DFT results

compound; space group; system; method; remark; result
4H-silicon carbide; -; F incorporated on the C sublattice paired with a C antisite on the Si site, 4H polytype, charge 0, spin 1/2, on the hexagonal site of Si and the quasi-cubic site of C, about Cs symmetry, nucleus: C with 3 C at 1.57 Å, part of the defect and with the most spin; r2SCAN on HSE06 geometries; in a test radical the isotropic part was over 25% off the all-electron value; "isotropic ¹³C hyperfine coupling a 166 MHz; axial ¹³C hyperfine coupling b (A∥ = a + 2b) 67.6 MHz"
diamond (carbon); -; W at a substitutional site, charge +1, spin 1/2, about D2d symmetry, nucleus: C with 4 C at 1.54 to 1.56 Å, 2.96 Å from the atom with the most spin, mean of 8 alike; HSE; -; "isotropic ¹³C hyperfine coupling a 1.01 MHz; axial ¹³C hyperfine coupling b (A∥ = a + 2b) 0.74 MHz; net spin on the atom (in its Voronoi cell) 0.003 electrons"
monoclinic HfO2; P21/c; Ba on Hf's site next to C on O's site, charge +1, spin 1/2, on the O site with 3 Hf at a mean 2.08 Å, about C1 symmetry, nucleus: C with 2 O at 1.40 to 1.42 Å and 2 Hf at 2.37 to 2.46 Å, part of the defect and with the most spin; HSE; this charge is never the stable one; "isotropic ¹³C hyperfine coupling a 109 MHz; axial ¹³C hyperfine coupling b (A∥ = a + 2b) 68.4 MHz; net spin on the atom (in its Voronoi cell) 0.628 electrons; net s spin on the atom (in its PAW sphere) 0.026 electrons; net p spin on the atom (in its PAW sphere) 0.343 electrons"
monoclinic ZrO2; P21/c; C on O's site next to Y on Zr's site, charge +2, spin 1/2, on the O site with 3 Zr at a mean 2.09 Å, about C1 symmetry, nucleus: C with 2 O at 1.37 to 1.40 Å, 2 Zr at 2.31 to 2.54 Å and 1 Y at 2.67 Å, part of the defect and with the most spin; PBEsol on HSE06 geometries; -; "isotropic ¹³C hyperfine coupling a 59.2 MHz; axial ¹³C hyperfine coupling b (A∥ = a + 2b) 48.0 MHz; net spin on the atom (in its Voronoi cell) 0.455 electrons"
c-boron nitride; -; H in an interstitial position paired with C incorporated on the B sublattice, charge +1, spin 1/2, about C3v symmetry, nucleus: C with 1 H at 1.27 Å and 3 N at 1.44 Å, part of the defect and with the most spin; HSE; -; "isotropic ¹³C hyperfine coupling a 146 MHz; axial ¹³C hyperfine coupling b (A∥ = a + 2b) 72.6 MHz; net spin on the atom (in its Voronoi cell) 0.460 electrons; net s spin on the atom (in its PAW sphere) 0.033 electrons; net p spin on the atom (in its PAW sphere) 0.376 electrons"
zinc-blende indium(III) phosphide; F-43m; Cd incorporated on the In sublattice paired with C incorporated on the P sublattice, charge -1, spin 1/2, about C3v symmetry, nucleus: C with 3 In at 2.23 Å, part of the defect and with the most spin; PBEsol on HSE06 geometries; -; "isotropic ¹³C hyperfine coupling a 54.3 MHz; axial ¹³C hyperfine coupling b (A∥ = a + 2b) 37.1 MHz; net spin on the atom (in its Voronoi cell) 0.492 electrons"
HZO; Pc; La incorporated on the Hf sublattice paired with C incorporated on the O sublattice, polar orthorhombic phase, Hf and Zr in alternate (001) planes, charge 0, spin 1/2, on the O site with 2 Hf and 2 Zr at a mean 2.19 Å, about C1 symmetry, nucleus: C with 1 O at 1.40 Å, 2 Zr at 2.15 to 2.59 Å, 1 Hf at 2.17 Å and 1 La at 2.58 Å, part of the defect and with the most spin; DD-PBE0 on HSE06 geometries; this charge is never the stable one; "isotropic ¹³C hyperfine coupling a 33.9 MHz; axial ¹³C hyperfine coupling b (A∥ = a + 2b) 54.7 MHz; net spin on the atom (in its Voronoi cell) 0.587 electrons"